Simulation summary

According to ωB97X-D3(BJ), gaseous SnH2(OH2)⁺ (doublet, in loosely held pieces, cation of: aquadihydridotin) has a Hirshfeld partial charge on tin of 0.60 e and a Hirshfeld ρs(Sn) of 0.94.
According to ωB97X-D3(BJ), gaseous SnCpCl3 (name: trichloro(cyclopentadienyl)tin) has a Hirshfeld partial charge on tin of 0.54 e, a Hirshfeld charge of the cyclopentadienyl ligand of 0.00 e, a least positive Hirshfeld charge at a single Cl center of -0.18 e and a highest net charge on an individual chlorine atom from Hirshfeld population analysis of -0.17 e.
According to ωB97X-D3(BJ), gaseous SnMe3(dmae)⁺ (doublet, cation of: (2-dimethylaminoethoxo)trimethyltin) has a Hirshfeld partial charge on tin of 0.61 e, a net Hirshfeld charge of each methyl (CH3) ligand of -0.07 e, a Hirshfeld charge on the 2-dimethylaminoethoxo ligand of 0.58 e, a Hirshfeld ρs(Sn) of 0.00, a Hirshfeld fragment spin population per methyl ligand of 0 and a Hirshfeld spin population on the 2-dimethylaminoethoxo ligand of 1.
According to ωB97X-D3(BJ), gaseous SnH3(NiPr2) (name: (diisopropylamido)trihydridotin) has a Hirshfeld partial charge on tin of 0.41 e, a lowest Hirshfeld charge on a terminal H atom bonded to the central Sn of -0.10 e, a highest Hirshfeld atomic charge of a terminal hydrogen bound to the central tin of -0.09 e and a Hirshfeld charge on the diisopropylamido ligand of -0.12 e.
At the ωB97X-D3(BJ) level, gaseous SnMe(SiH3)⁺ (doublet, rearranged, cation of: methyl(silyl)tin) shows a Hirshfeld partial charge on tin of 0.63 e and a Hirshfeld ρs(Sn) of 0.91.
At the ωB97X-D3(BJ) level, gaseous SnFBr (name: bromofluorotin) shows a Hirshfeld partial charge on tin of 0.54 e, a Hirshfeld partial charge on fluorine of -0.32 e and a Hirshfeld partial charge on bromine of -0.22 e.
At the ωB97X-D3(BJ) level, gaseous SnMe (name: methyltin) shows a Hirshfeld partial charge on tin of 0.18 e, a Hirshfeld partial charge on the methyl (Me) ligand of -0.18 e, a Hirshfeld ρs(Sn) of 0.93 and a Hirshfeld spin on the Me ligand of 0.07.
According to ωB97X-D3(BJ), gaseous SnHF⁻ (doublet, anion of: fluorohydridotin) has a Hirshfeld partial charge on tin of -0.36 e, a Hirshfeld partial charge on hydrogen of -0.21 e, a Hirshfeld partial charge on fluorine of -0.43 e, a Hirshfeld ρs(Sn) of 0.93, a Hirshfeld ρs(H) of 0.03 and a Hirshfeld ρs(F) of 0.04.
At the ωB97X-D3(BJ) level, gaseous SnMe(vinyl)⁻ (doublet, anion of: methyl(vinyl)tin) shows a Hirshfeld partial charge on tin of -0.28 e, a Hirshfeld partial charge on the methyl (Me) ligand of -0.31 e, a Hirshfeld group charge q(CH=CH₂) of -0.41 e, a Hirshfeld ρs(Sn) of 0.80, a Hirshfeld spin on the Me ligand of 0.06 and a Hirshfeld α − β electron population of the CH=CH₂ ligand of 0.14.
At the ωB97X-D3(BJ) level, gaseous Sn(OtBu)⁺ (singlet, cation of: (tert-butoxo)tin) shows a Hirshfeld partial charge on tin of 0.97 e and a Hirshfeld charge on the tert-butoxide ligand of 0.03 e.
At the ωB97X-D3(BJ) level, gaseous SnMe3Cl (name: chlorotrimethyltin) shows a Hirshfeld partial charge on tin of 0.54 e, a net Hirshfeld charge of each methyl (CH3) ligand of -0.09 e and a Hirshfeld partial charge on chlorine of -0.27 e.
At the ωB97X-D3(BJ) level, gaseous Sn(iPr)(NMe2)⁻ (doublet, anion of: (dimethylamido)(isopropyl)tin) shows a Hirshfeld partial charge on tin of -0.19 e, an iPr group charge (Hirshfeld) of -0.37 e, a Hirshfeld partial charge of the N(CH3)2 ligand of -0.43 e, a Hirshfeld ρs(Sn) of 0.81, a Hirshfeld spin population on the isopropyl ligand of 0.09 and a Hirshfeld spin density on the NMe2 ligand of 0.10.